DFT results

crystal  space group  case  functional  remark  result
4H-silicon carbide  P63mc  K substitutional on C (K(C)), polytype 4H, h-type C site, defect charge +1, unpaired electrons: 2, carrier scattering omitted, 1E20 defects/cm3, temperature 300 K, relaxation-time approx.  PBEsol (partly with r2SCAN force constants) + T-matrix and Boltzmann transport  the same calculation in r2SCAN missed its lab check on dopants that give free carriers; the defect's scattering is probably a little low; leaves out scattering by the defect's spin or reorientation; from a small supercell, whose images affect the defect strongly; sensitive to a small gap between the defect's levels  frequency below which phonons carry 50% of the heat 2.6 THz; cutoff phonon mean free path for 50% accumulation of κ_lat 420 nm
monoclinic hafnium dioxide  P21/c  F-Ba pair (F(O)–Ba(Hf)), O sublattice position coordinated by 3 Hf atoms, mean separation 2.08 Å, total spin magnetization 1 μB (charge state -2), 0 μB (charge state -3)  HSE06  it has rearranged away from the named sites; one charge is never the lowest (negative U); such barriers missed their lab check, and real ones can be far lower  classical barrier for electron capture at charge state -2 (configuration-coordinate diagram) 0.13 eV; Marcus barrier for conduction-band electron capture by the -2 charge state 0.13 eV
Mo  Im-3m  Ta-H pair (Ta on Mo's site and interstitial H), 108-site supercell  RPBE on rescaled r2SCAN geometries  not checked against measurements; only an order of magnitude, with no vibrational entropy  log10 of the equilibrium association constant K = [XY]/([X][Y]) in dilute solution at 100 °C (pair and free-solute concentrations per host atom) 1.6; log10 of the equilibrium association constant K = [XY]/([X][Y]) in dilute solution at 400 °C (pair and free-solute concentrations per host atom) 1.4
amorphous GaZnO_x (Ga/Zn = 1/2)  -  Zn atom (bonded to 4 O; 3.96 Å from the defect) at an O vacancy (charge +2; the missing O was bonded to 1 Ga and 2 Zn; nearest metals Zn at 1.7 Å, Ga at 2.6 Å, Zn at 3.1 Å, Zn at 3.2 Å and Ga at 3.3 Å)  HSE06 on r2SCAN geometries  such values missed their lab check; a learned potential made the glass; the sign means little, as η is near 1  QCC C_Q for Zn-67 15.7 MHz
α-quartz GeO2  P3121  interstitial Sn, in the lowest form on its migration path  r2SCAN  depends on the cell's size; a rival form or path lies close; not checked against measurements  defect relaxation volume in charge state +4 at EF = E_VBM -19.8 Å^3; relaxation volume in charge state +4 with the Fermi level at the conduction band minimum 6.9 Å^3
the gas-phase protolysis Ru(CH3)Cp(CO)2 + HCOOH → Ru(HCOO)(CH3)(CO)2 + CpH  -  -  r2SCAN-D4//ωB97X-D3(BJ) (ωB97X-V for some structures)  the same calculation in ωB97M-V missed its lab check on activation energies; part of the path wasn't followed, so the barrier may be higher  enthalpy of activation at 298 K (singlet pathway, from separated reactants) 108.7 kJ/mol
beta-gallia  -  Bi substitutional on Ga (Bi(Ga)), charge +1, spin 1/2, on the Ga site with 6 O at a mean 2.00 Å, about Cs symmetry, nucleus: Ga with 4 O at 1.81 to 1.85 Å, 3.44 Å from the atom with the most spin, mean of 2 alike  DD-PBE0 on HSE06 geometries  -  ⁶⁹Ga quadrupolar coupling constant CQ -25.7 MHz; atomic spin population (Voronoi partitioning) 0.004 electrons
α-aluminium oxide  -  vacancy-Ga pair (Vac(O)–Ga(Al)), total spin moment of 0 μB in the +2 charge state and 1 μB in the +1 charge state, with a metastable structure in the +2 charge state  DD-r2SCAN  one charge is never the lowest (negative U)  (+/2+) charge transition level above the VBM 4.25 eV; (+/2+) charge transition level below the CBM 5.90 eV